* NaLi2Lu3Rh3Sb3 (Imm2, #44): HSE06 (remark: doubtful: it includes the strain energy of another functional's geometry) mixing enthalpy with respect to F-43m LiLuRhSb and F-43m NaLuRhSb 5.333 meV/atom